compound  case  method  remark  initial-state Zn 1s binding-energy shift (relative to its element's mean in the defect-free film) [eV]  initial-state Zn 1s binding-energy shift (relative to the same atom without the defect) [eV]
amorphous gallium zinc oxide with an atomic Ga:Zn ratio of 1:2  Zn atom (bonded to 4 O; 3.23 Å from the defect) at an O vacancy (charge +2; the missing O was bonded to 4 Zn; nearest metals Zn at 2.4 Å, Zn at 2.5 Å, Zn at 2.7 Å, Zn at 2.8 Å and Zn at 3.2 Å)  DFT-r2SCAN  not checked against measurements; a learned potential made the glass; without the cell's charged background, about 0.2 eV higher per unit of positive charge; with the core hole its sign may differ  -0.48  -0.56
amorphous In-Zn oxide (In:Zn = 1:2)  Zn atom (bonded to 3 O and 1 H; to 5 O without the defect; 1.73 Å from the defect) at an O vacancy holding one H (charge -1; as H on metal; the missing O was bonded to 4 Zn; nearest metals Zn at 1.7 Å, Zn at 1.7 Å, Zn at 1.9 Å, Zn at 2.3 Å and Zn at 3.2 Å)  DFT-r2SCAN  not checked against measurements; a learned potential made the glass; it may ionize in a larger cell; metals trap two of the electrons, and in HSE06 such forms are almost never as stable as charge +1; without the cell's charged background, about 0.2 eV higher per unit of positive charge; with the core hole its sign may differ  0.61  0.39
amorphous gallium zinc oxide with an atomic Ga:Zn ratio of 1:1  Zn atom (bonded to 4 O and 1 H; to 4 O without the defect; 1.79 Å from the defect) at an O vacancy holding one H (charge +1; as H on metal; the missing O was bonded to 1 Ga and 3 Zn; nearest metals Zn at 2.0 Å, Zn at 2.0 Å, Ga at 2.1 Å, Zn at 2.1 Å and Ga at 3.2 Å)  DFT-r2SCAN  not checked against measurements; a learned potential made the glass; without the cell's charged background, about 0.2 eV higher per unit of positive charge; with the core hole its sign may differ  0.19  0.28
amorphous indium gallium zinc oxide with an atomic ratio of In:Ga:Zn = 3:2:1  Zn atom (bonded to 5 O; 2.35 Å from the defect) at interstitial H (charge -1; as a hydroxyl; nearest metals Zn at 2.2 Å, Zn at 2.4 Å, Zn at 2.5 Å, In at 3.0 Å and In at 3.1 Å)  DFT-r2SCAN  not checked against measurements; a learned potential made the glass; the structure isn't a minimum in HSE06; it may ionize in a larger cell; metals trap two of the electrons, and in HSE06 such forms are almost never as stable as charge +1; without the cell's charged background, about 0.2 eV higher per unit of positive charge; with the core hole its sign may differ  -0.04  -0.05
amorphous indium zinc oxide with an atomic In:Zn ratio of 2:1  Zn atom (bonded to 4 O; 2.34 Å from the defect) at an O vacancy (charge +2; the missing O was bonded to 1 In and 3 Zn; nearest metals Zn at 1.9 Å, Zn at 2.3 Å, Zn at 2.4 Å, In at 2.5 Å and In at 3.3 Å)  DFT-r2SCAN  not checked against measurements; a learned potential made the glass; without the cell's charged background, about 0.2 eV higher per unit of positive charge; with the core hole its sign may differ  0.37  -0.04
amorphous indium gallium zinc oxide with an atomic ratio of In:Ga:Zn = 5:1:6  Zn atom (bonded to 4 O; 3.85 Å from the defect) at interstitial H (charge -1; as a hydroxyl; nearest metals Zn at 2.3 Å, Zn at 2.4 Å, Zn at 2.5 Å, In at 2.9 Å and Zn at 2.9 Å)  DFT-r2SCAN  not checked against measurements; a learned potential made the glass; it may ionize in a larger cell; metals trap two of the electrons, and in HSE06 such forms are almost never as stable as charge +1; includes a lasting rearrangement of the glass; without the cell's charged background, about 0.2 eV higher per unit of positive charge; with the core hole its sign may differ  0.02  -0.04